DFT results

| Formula | Space group | Functional | Alloy formation enthalpy from the C2 parent compounds Ga$_6$PAs$_5$ and Ga$_6$PSb$_5$ [meV/atom] |
|---|---|---|---|
| Ga$_6$PSb$_2$As$_3$ | P1 | DFT-PBEsol | 13.96 |